P<sub>C</sub> in C1 Mn2 Zn1 (R-3m) (1 out of 7) was studied in DFT-HSE06, where its density of states within about 0.4 eV of the Fermi level equals 0.322 states/eV per atom, its spin polarisation near the Fermi level equals -10.50 % and its largest spin moment on one atom equals 3.344 μB.

Within WC, a neutral Al vacancy in Y3Au2Al (P4/mmm) (24-atom cell) is found to have a density of states within about 0.4 eV of the Fermi level of 0.745 states/eV per atom.

Within DFT-PBEsol, Zr<sub>U</sub> in Cu1 Sb1 U1 (P6<sub>3</sub>/mmc) (1 out of 12) is found to have a density of states within about 0.4 eV of the Fermi level of 1.521 states/eV per atom, a spin polarisation near the Fermi level of 24.86 %, a net spin moment of the cell of 20.26 μB and a largest spin moment on one atom of 1.938 μB.

Within PET-OMAD-S (machine-learned potential), Au1 Ti1 Zn2 (Fm-3m) (remark: without LO-TO splitting) is found to have a top optical phonon of 246 cm-1.

Within DFT-PBEsol, a Ca1 Ir2 Ti2(100) slab (I4/mmm) (t<sub>film</sub> = 8.4 Å) is found to have a work function of 3.6 eV.

Al1 Cs1 Te2 (C2/c) was studied in DFT (LDA), where its hole mass (harmonic mean over directions) equals 0.972 m_e.

Sc2Pd3Sn2 (R3m) was studied in DFT-PBEsol (remark: without LO-TO splitting), where its top optical phonon equals 230 cm-1.

Within DFT-PBEsol, a Cu1 Mg1 Ni1 Sc1(110) slab (F-43m) (t<sub>film</sub> = 6.6 Å) is found to have a work function of 3.8 eV.